Simulation summary

Task: estimate the vdW-DF2 result for La4CuPdSn8 (space group Cm) (remark: doubtful: it includes the strain energy of another functional's geometry).
Answer: energy of mixing from La2CuSn4 and La2PdSn4 in the Amm2 structure -4.004 meV/atom